We ran MACE-MPA-0 (machine-learned potential) on MgZn$_{5}$S$_{2}$Te$_{4}$ (P3m1) and found that its frequency of the lowest Γ-point optical mode (negative values denote imaginary frequencies) is 23.48 cm⁻¹.

When BaPt$_{2}$Ga$_{2}$ (I4/mmm) is calculated with SevenNet-0 (machine-learned potential) (remark: without LO-TO splitting), the ω$_{max}$(Γ) is 160 cm⁻¹.